Within DFT (PBEsol), Co3RuSi8 (Pm-3m) is found to have an electronic DOS in a window of about ±0.4 eV centered on the Fermi energy of 0.409 states/eV per atom.
Within DFT (PBEsol), Al$_{9}$Fe$_{2}$Ba (P6/mmm) (remark: doubtful) is found to have an electronic DOS in a window of about ±0.4 eV centered on the Fermi energy of 0.524 states/eV per atom.
Within DFT (PBEsol), a Hf-for-Zr substitution (Hf$_{\mathrm{Zr}}$) in CoTiZrSi$_{2}$ (I-4m2) (1-in-5 replacement) is found to have an electronic DOS in a window of about ±0.4 eV centered on the Fermi energy of 0.850 states/eV per atom, a spin polarization near E$_{F}$ of 20.01 %, a net spin magnetic moment per cell of 5.089 μB and a largest on-site spin moment of 0.619 μB.
Ge$_{4}$Si$_{3}$C (R3m) was studied in r2SCAN meta-GGA, where its electronic DOS in a window of about ±0.4 eV centered on the Fermi energy equals 0.079 states/eV per atom.
Within DFT (PBEsol), a (11-20) slab of Hg$_{2}$Th (P6$_{3}$/mmc) (d$_{slab}$ = 7.2 Å) is found to have an electronic DOS in a window of about ±0.4 eV centered on the Fermi energy of 1.030 states/eV per atom.
An O-for-N substitution (O$_{\mathrm{N}}$) (site 3 of 4) in Sc$_{7}$YN$_{8}$ (C2/m) (with 12.5% oxygen) was studied in DFT (PBEsol), where its electronic DOS in a window of about ±0.4 eV centered on the Fermi energy equals 0.107 states/eV per atom.
Within DFT (PBE), W$_{2}$TaHfO$_{8}$ (P-1) is found to have an electronic DOS in a window of about ±0.4 eV centered on the Fermi energy of 0.460 states/eV per atom.
Within revPBE, GeSi4C (P3m1) is found to have an electronic DOS in a window of about ±0.4 eV centered on the Fermi energy of 0.065 states/eV per atom.
TiHfSSe$_{3}$ (P3m1) was studied in r2SCAN meta-GGA, where its electronic DOS in a window of about ±0.4 eV centered on the Fermi energy equals 0.167 states/eV per atom.
L12 PtPd$_{3}$ was studied in r2SCAN meta-GGA (remark: doubtful), where its electronic DOS in a window of about ±0.4 eV centered on the Fermi energy equals 1.501 states/eV per atom.
Within SCAN, Cu substituting for Ir in LaIr2 (Fd-3m) (25% Cu) is found to have an electronic DOS in a window of about ±0.4 eV centered on the Fermi energy of 0.693 states/eV per atom.
A Pd-for-Ni substitution (Pd$_{\mathrm{Ni}}$) (site 2 of 2) in Ni$_{3}$CoFe$_{2}$B$_{6}$ (Amm2) (1-in-6 replacement) was studied in PW91, where its electronic DOS in a window of about ±0.4 eV centered on the Fermi energy equals 0.447 states/eV per atom, its spin polarization near E$_{F}$ equals -10.40 %, its net spin magnetic moment per cell equals 5.362 μB and its largest on-site spin moment equals 1.219 μB.